Computed values

Task: estimate the r2SCAN meta-GGA result for Au4BiGe [F-43m].
Answer: wavelength of the dip in R(λ) 570 nm and reflectance at the dip 53 %

Task: estimate the r2SCAN meta-GGA result for CN2S2Y6 [C2/m].
Answer: wavelength of the dip in R(λ) 430 nm and reflectance at the dip 21 %

Task: estimate the r2SCAN+rVV10 result for MgSb [Pnma].
Answer: wavelength of the dip in R(λ) 440 nm and reflectance at the dip 36 %

Task: estimate the r2SCAN meta-GGA result for AlLaZn2 [Amm2].
Answer: wavelength of the dip in R(λ) 740 nm and reflectance at the dip 59 %

Q: What does r2SCAN meta-GGA give for NdB2C2 [P4/mbm]?
A: The wavelength of the dip in R(λ) is 510 nm and the reflectance at the dip is 19 %.

Q: What does r2SCAN meta-GGA give for Hf4NbRu5 [P4/mmm]?
A: The wavelength of the dip in R(λ) is 400 nm and the reflectance at the dip is 50 %.

Q: What does r2SCAN meta-GGA give for MgTiPdPt [F-43m]?
A: The wavelength of the dip in R(λ) is 550 nm and the reflectance at the dip is 40 %.

Q: What does r2SCAN meta-GGA give for MgNiPdSn [F-43m]?
A: The wavelength of the dip in R(λ) is 620 nm and the reflectance at the dip is 33 %.

Task: estimate the r2SCAN meta-GGA result for CrFe4 [Fmmm].
Answer: wavelength of the dip in R(λ) 450 nm and reflectance at the dip 55 %

Task: estimate the r2SCAN meta-GGA result for CaMg5Sn6 [C2/m].
Answer: wavelength of the dip in R(λ) 560 nm and reflectance at the dip 63 %

Q: What does r2SCAN meta-GGA give for MoRhV2 [P4/mmm]?
A: The wavelength of the dip in R(λ) is 440 nm and the reflectance at the dip is 58 %.

Q: What does r2SCAN meta-GGA give for AgNiZn2 [P4/mmm]?
A: The wavelength of the dip in R(λ) is 490 nm and the reflectance at the dip is 37 %.